DFT results

Q: What does r²SCAN+rVV10 give for Ag₂Se (space group No. 62)?
A: The crystal density is 8.16 g/cc, the ΔE vs. competing phases is 12 meV atom⁻¹ and the cohesive energy per atom is 3.11 eV atom⁻¹.
In experiments on Ag2Se (P212121), the cohesive energy is 2.91 eV per atom (heats of formation). In experiments on Ag2Se (orthorhombic, P212121), the density is 8.2 g/cm³.

Q: What does Boltzmann transport with scattering in proportion to the density of states (r²SCAN's bands fitted to HSE06's, with spin-orbit coupling) give for Cu₂InGaSeS₃ (space group No. 1) (temperature: 600, bands: hse06, doping: 19)?
A: The S (n_e = 10¹⁹ cm⁻³, T = 600 K, τ⁻¹ ∝ DOS) is -118 μV K⁻¹ and the Seebeck coefficient at 600 K and a hole concentration of 10¹⁹ cm⁻³ (scattering rate proportional to the DOS) is 375 μV K⁻¹.

Q: What does r²SCAN+rVV10 give for GeP₂S₆ (space group No. 146)?
A: The K_0 is 28 GPa.

Q: What does r²SCAN give for HfNi2B2 (space group I4/mmm)?
A: The width of the energy window where the principal components of Re ε differ in sign is 0.00 eV, the C* is 10, the CIE 1976 lightness (L*) is 80, the redness (a*) is 1, the color coordinate b* is 10 and the lowest plasma energy ħω_p over all polarisations is 3.87 eV.

Q: What does HSE give for wadeite-type Rb₂TiSi₃O₉?
A: The ΔH_f is -2.84 eV atom⁻¹.

Task: estimate the r²SCAN result for LiAgGa (space group No. 187).
Answer: magnetic moment 0.00 Bohr magnetons per atom

Task: estimate the r²SCAN, from the Fermi surface result for Heusler ScCu₂Al.
Answer: mean plasma frequency 5.16 eV

Q: What does r²SCAN give for Zr₄GaP (space group No. 124)?
A: The K_0 is 126 GPa.

Task: estimate the r²SCAN result for TiWZn (space group P4/nmm).
Answer: ΔH_f -0.06 eV atom⁻¹

Q: What does r²SCAN+U give for MgMn(CO3)2 (space group R-3)?
A: The rigidity modulus is 58 GPa and the Young modulus is 149 GPa.

Q: What does r²SCAN give for Ca3Ir2Ge3 (space group Cmcm)?
A: The ΔH_f is -0.75 eV atom⁻¹.

Task: estimate the r²SCAN result for ErNiSn (space group No. 62).
Answer: ΔH_f -0.71 eV atom⁻¹